First-principles data

- amorphous Ga2O3, Ga atom (neighbours O at 1.86, 1.90, 1.92, 1.97 and 1.99 Å; nearest metal Ga at 2.95 Å; 3.68 Å from the defect) at an O vacancy holding one H (charge 0; as H on metal; the missing O was bonded to 3 Ga; nearest metals Ga at 1.9 Å, Ga at 2.2 Å, Ga at 2.3 Å, Ga at 3.0 Å and Ga at 3.5 Å): DFT-r2SCAN (remark: not checked against measurements; a learned potential made the glass; this method's Ga and In couplings were 30 to 70% too small in two measured radicals; the isotropic part lacks core polarization; this form is never the stable one in HSE06) isotropic ⁶⁹Ga hyperfine interaction A_iso 39.0 MHz, smallest-magnitude principal value of the ⁶⁹Ga hyperfine tensor 36.6 MHz, intermediate-magnitude principal value of the ⁶⁹Ga hyperfine tensor 37.2 MHz, ⁶⁹Ga hyperfine coupling Azz (largest-magnitude principal value) 43.2 MHz
- amorphous Ga-Zn-O with Ga:Zn = 5:1, Ga atom (neighbours O at 1.80, 1.83, 1.86 and 1.87 Å; nearest metal Ga at 3.04 Å; 3.36 Å from the defect) at an O vacancy holding one H (charge 0; as H on metal; the missing O was bonded to 2 Ga and 1 Zn; nearest metals Ga at 1.6 Å, Zn at 2.1 Å, Ga at 2.8 Å, Ga at 3.1 Å and Ga at 3.2 Å): HSE06 on r2SCAN geometries (remark: not checked against measurements; a learned potential made the glass; this method's Ga and In couplings were 30 to 70% too small in two measured radicals; the isotropic part lacks core polarization; this form is never the stable one in HSE06) isotropic ⁶⁹Ga hyperfine interaction A_iso 100 MHz, smallest-magnitude principal value of the ⁶⁹Ga hyperfine tensor 96.0 MHz, intermediate-magnitude principal value of the ⁶⁹Ga hyperfine tensor 96.0 MHz, ⁶⁹Ga hyperfine coupling Azz (largest-magnitude principal value) 108 MHz
- amorphous Ga-Zn-O with Ga:Zn = 1:1, Ga atom (neighbours O at 1.78, 1.84 and 1.90 Å; nearest metal Zn at 2.68 Å; 1.56 Å from the defect) with the most spin in its sphere at an O vacancy (charge +1; the missing O was bonded to 2 Ga and 1 Zn; nearest metals Ga at 1.6 Å, Ga at 2.0 Å, Zn at 2.4 Å, Zn at 3.1 Å and Zn at 3.2 Å): HSE06 on r2SCAN geometries (remark: not checked against measurements; a learned potential made the glass; this method's Ga and In couplings were 30 to 70% too small in two measured radicals; the isotropic part lacks core polarization; this form is never the stable one in HSE06) isotropic ⁶⁹Ga hyperfine interaction A_iso 1781 MHz, smallest-magnitude principal value of the ⁶⁹Ga hyperfine tensor 1700 MHz, intermediate-magnitude principal value of the ⁶⁹Ga hyperfine tensor 1702 MHz, ⁶⁹Ga hyperfine coupling Azz (largest-magnitude principal value) 1942 MHz
- amorphous InGaZnO4 of low density (5.53 g/cm³), Ga atom (neighbours O at 1.83 and 1.86 Å; H at 1.73 Å; nearest metal Zn at 3.00 Å; 1.73 Å from the defect) with the most spin in its sphere at an O vacancy holding one H (charge 0; as H on metal; the missing O was bonded to 1 Ga and 2 Zn; nearest metals Zn at 1.6 Å, Zn at 1.8 Å, Ga at 2.2 Å, Zn at 3.3 Å and Ga at 3.3 Å): LAK on r2SCAN geometries (remark: not checked against measurements; a learned potential made the glass; the isotropic part lacks core polarization; this form is never the stable one in HSE06) isotropic ⁶⁹Ga hyperfine interaction A_iso 3442 MHz, smallest-magnitude principal value of the ⁶⁹Ga hyperfine tensor 3355 MHz, intermediate-magnitude principal value of the ⁶⁹Ga hyperfine tensor 3359 MHz, ⁶⁹Ga hyperfine coupling Azz (largest-magnitude principal value) 3611 MHz